Calculated properties

r2SCAN run on Ti3CoPt2 in P4/mmm finished: real permittivity ε′ at 633 nm = -3.0, imaginary permittivity ε″ at 633 nm = 21
r²SCAN+rVV10 run on CuCaBaSb2 in Cmc21, No. 36 finished: real permittivity ε′ at 633 nm = 7.9, imaginary permittivity ε″ at 633 nm = 5.9
r2SCAN run on SnPtLa2 in Amm2, No. 38 finished: real permittivity ε′ at 633 nm = -2.2, imaginary permittivity ε″ at 633 nm = 18
r2SCAN run on GaSc2Sb in Cmcm, No. 63 finished: real permittivity ε′ at 633 nm = 6.1, imaginary permittivity ε″ at 633 nm = 19
r²SCAN+rVV10 run on Ag5Br4F2 in C2/m finished: real permittivity ε′ at 633 nm = 3.0, imaginary permittivity ε″ at 633 nm = 0.47
r²SCAN+rVV10 run on IrLa2Br in R-3m, No. 166 finished: real permittivity ε′ at 633 nm = 2.5, imaginary permittivity ε″ at 633 nm = 7.7
r2SCAN run on Al5Y4La in P4/mmm, No. 123 finished: real permittivity ε′ at 633 nm = -3.6, imaginary permittivity ε″ at 633 nm = 32
r2SCAN run on Y8Si11 in Imm2, No. 44 finished: real permittivity ε′ at 633 nm = 0.34, imaginary permittivity ε″ at 633 nm = 23
r2SCAN run on AuNi8 in I4/mmm, No. 139 finished: real permittivity ε′ at 633 nm = -18, imaginary permittivity ε″ at 633 nm = 20
r2SCAN run on ZrScCSe in P-3m1, No. 164 finished: real permittivity ε′ at 633 nm = 9.1, imaginary permittivity ε″ at 633 nm = 9.3
r2SCAN run on Ga2AgMg4 in Cmmm, No. 65 finished: real permittivity ε′ at 633 nm = -10, imaginary permittivity ε″ at 633 nm = 26
r2SCAN run on Al3MgSr2 in R-3m, No. 166 finished: real permittivity ε′ at 633 nm = -8.1, imaginary permittivity ε″ at 633 nm = 16
r2SCAN run on Au6CuMg5 in Immm, No. 71 finished: real permittivity ε′ at 633 nm = -26, imaginary permittivity ε″ at 633 nm = 16
r²SCAN+rVV10 run on Hg2TeI in Ima2, No. 46 finished: real permittivity ε′ at 633 nm = 6.9, imaginary permittivity ε″ at 633 nm = 3.8
r2SCAN run on CrB-type YSi in Cmcm, No. 63 finished: real permittivity ε′ at 633 nm = 7.3, imaginary permittivity ε″ at 633 nm = 15
r2SCAN run on PtPd3La3 in Imm2, No. 44 finished: real permittivity ε′ at 633 nm = 5.3, imaginary permittivity ε″ at 633 nm = 17
r²SCAN+U run on W3InO9 in P6mm, No. 183 finished: real permittivity ε′ at 633 nm = 3.8, imaginary permittivity ε″ at 633 nm = 0.19
r2SCAN run on Y2PtGa in P4/mmm finished: real permittivity ε′ at 633 nm = -1.1, imaginary permittivity ε″ at 633 nm = 16
r2SCAN run on GaMoNbC in P-3m1, No. 164 finished: real permittivity ε′ at 633 nm = 3.8, imaginary permittivity ε″ at 633 nm = 16
r2SCAN run on Ga6RuLa2 in Fm-3m, No. 225 finished: real permittivity ε′ at 633 nm = 6.2, imaginary permittivity ε″ at 633 nm = 22
r2SCAN run on Ta2Rh2Pt in C2/m finished: real permittivity ε′ at 633 nm = 3.9, imaginary permittivity ε″ at 633 nm = 29
r2SCAN run on Pt3Rh in P4/mmm, No. 123 finished: real permittivity ε′ at 633 nm = -24, imaginary permittivity ε″ at 633 nm = 25
r2SCAN run on Zn3CuRh in Cmcm, No. 63 finished: real permittivity ε′ at 633 nm = -7.9, imaginary permittivity ε″ at 633 nm = 12
r2SCAN run on AlGaPd4La2 in P-3m1, No. 164 finished: real permittivity ε′ at 633 nm = -2.4, imaginary permittivity ε″ at 633 nm = 9.2
r2SCAN run on La2Ag4Zn3 in Fmmm finished: real permittivity ε′ at 633 nm = -8.0, imaginary permittivity ε″ at 633 nm = 19
r²SCAN+rVV10 run on BaTiTe3 in C2221 finished: real permittivity ε′ at 633 nm = 7.3, imaginary permittivity ε″ at 633 nm = 9.0
r2SCAN run on NiCo2ScC in P4/mmm, No. 123 finished: real permittivity ε′ at 633 nm = 8.9, imaginary permittivity ε″ at 633 nm = 15
r2SCAN run on WSb2S in C2/m, No. 12 finished: real permittivity ε′ at 633 nm = 10, imaginary permittivity ε″ at 633 nm = 13
r2SCAN run on Sn2AgCaS4 in P2/m, No. 10 finished: real permittivity ε′ at 633 nm = 8.9, imaginary permittivity ε″ at 633 nm = 7.1
r2SCAN run on SrCu3Au2 in P6/mmm finished: real permittivity ε′ at 633 nm = -7.6, imaginary permittivity ε″ at 633 nm = 9.4
r2SCAN run on Rh3Ac4 in C2/m, No. 12 finished: real permittivity ε′ at 633 nm = 6.2, imaginary permittivity ε″ at 633 nm = 19
r2SCAN run on RhMnHf2 in Fm-3m, No. 225 finished: real permittivity ε′ at 633 nm = 4.3, imaginary permittivity ε″ at 633 nm = 25